Compound & Symmetry & System & Functional & Remark & Result \\
\hline
Pb4GeSn3 & Amm2 & biaxial ε∥ = -2.4%, (010) plane & DFT (LDA) & - & lowest ω_opt(Γ) (< 0 if imaginary) 19.71 1/cm \\
Sc2YAlO6 & R-3 & - & DFT (r2SCAN) & - & lowest ω_opt(Γ) (< 0 if imaginary) 151.1 1/cm; orientation-averaged phonon thermal conductivity at room temperature 10.76 W m-1 K-1; in-plane (⊥ c) lattice thermal conductivity at room temperature 11.58 W m-1 K-1; c-axis component of the lattice thermal conductivity tensor at room temperature 9.119 W m-1 K-1; isotopically pure lattice thermal conductivity κ_pure at room temperature, averaged over x, y and z 10.77 W m-1 K-1 \\
ZrV2O4 & Imma & on the lattice of TiV2O4 & DFT-PBEsol & - & lowest ω_opt(Γ) (< 0 if imaginary) -200.8 1/cm \\
GeZr2TiO8 & Cmm2 & - & DFT-PBEsol & - & lowest ω_opt(Γ) (< 0 if imaginary) 36.45 1/cm \\
CaNi2Sn2O7 & I4/mmm & - & hybrid DFT (HSE06) & not the ground state & lowest ω_opt(Γ) (< 0 if imaginary) -118.6 1/cm \\
GaB4As3PSb & P1 & uniaxial [100] strain of -2.4% & DFT (r2SCAN) & - & lowest ω_opt(Γ) (< 0 if imaginary) 151.1 1/cm; ε∞ (isotropic average) 10.49; directionally averaged long-wavelength refractive index 3.240 \\
Heusler Co2MnSb & Fm-3m & at a pressure of 1.5 GPa & DFT (LDA) & - & lowest ω_opt(Γ) (< 0 if imaginary) 194.6 1/cm \\
LaIrGe & P4/nmm & - & DFT-PBEsol & - & lowest ω_opt(Γ) (< 0 if imaginary) 97.19 1/cm \\